Computed values

| crystal | space group | case | method | remark | result |
|---|---|---|---|---|---|
| wurtzite GaN | P63mc | Ca on Ga's site, in its lowest form at each charge | hybrid DFT (HSE06) | not checked against measurements | min eig(Pij), elastic dipole tensor, q = +1, EF − E_VBM = 0 (positive for expansion) 12.3 eV; middle principal elastic dipole moment at charge +1, Fermi level at VBM (sign convention: positive expands the crystal) 16.6 eV; P_max(q = +1, EF = E_VBM), largest eigenvalue of the elastic dipole tensor (positive = expansion) 16.9 eV |
| the reaction CH3CH2CH2* → CH3CHCH2* + H* on Co/Si-terminated CoSi(100) | - | - | rev-vdW-DF2 | this method missed its lab check | activation energy from the adsorbed reactant 0.69 eV |
| NH2 on Mo(321) with 9.0 preadsorbed C atoms per nm² | - | in-plane cell area 1.11 nm² | optB88-vdW//rev-vdW-DF2 | the same calculation in rev-vdW-DF2 missed its lab check on clean surfaces; the surface itself rearranges; the layer rearranges into a higher form than its reference, and a lower one may exist; the search may have missed a lower arrangement of the layer; may include a further rebuilding of the surface | ΔE_form (ref. NH3(g) and H2(g)) -1.34 eV; change in E_ads with respect to the pristine surface (positive = less strongly bound) 0.41 eV |
| pristine surface of amorphous InGaZnO4 | - | C atom (bonded to 3 H and C) of intact adsorbed acetic acid, coverage 0.86 × 10¹⁴ cm⁻² | HSE06 ΔSCF on r2SCAN+rVV10 geometries | not checked against measurements; one small patch, and a learned potential made the glass; at best metastable, as a reacted form is lower | C 1s BE shift (reference: C attached to C and 3 H in AcOH vapor) -0.38 eV |